Simulation summary

compound & case & theory & remark & IR intensity per cell with the field normal to the surface [km/mol] \\
\hline
otherwise H-terminated Si(001)-2×1 & band of the skeletal bend at B bonded to two Cl and Si (mixed with the skeletal bend at Si bonded to B and three Si; motion of the slab's own bonds; one mode per cell) at the reacting site after the step BCl3(g) → BCl2* + Cl* (at the two atoms of one dimer (bare Si and bare Si)), supercell cross-section 2.4 nm² & rev-vdW-DF2 & not checked against measurements; the product may have lower forms & 0.5 \\